* O vacancy with added 2 H near the interface of SiO2 on Si(001) (model 2), at a depth of 1.4 Å in amorphous SiO2 from interface 1: r²SCAN (remark: one site in one model; shallow levels aren't counted) stable charge across the gap of Si 0.00 e